Simulation summary

Ag4ClI3 [P3m1, no. 156], neutral chlorine-on-iodine antisite defect (Cl_I) (site 2 of 3), 32-site supercell
functional: PBE+D3(BJ)
remark: doubtful: a reported test of magnetic order or of stability may not show what is said of it
mean outward shift of the defect site's first shell of neighbours: 0.247 Å
largest shift of a host atom: 1.093 Å

Ti3ZrO8 [C222, no. 21], neutral vacancy on the oxygen sublattice (V_O) (site 1 of 3), 36-site supercell
functional: PBE
mean outward shift of the defect site's first shell of neighbours: 0.257 Å
largest shift of a host atom: 0.282 Å

SnFe3 [Fm-3m, no. 225], neutral iron-on-tin antisite defect (Fe_Sn), 32-site supercell
functional: PBEsol
mean outward shift of the defect site's first shell of neighbours: -0.151 Å
largest shift of a host atom: 0.151 Å

SnNbSe4 [P-3m1, no. 164], neutral vacancy on the selenium sublattice (V_Se) (next to 3 Sn), 24-site supercell
functional: r²SCAN+D3(BJ)
mean outward shift of the defect site's first shell of neighbours: -0.023 Å
largest shift of a host atom: 0.580 Å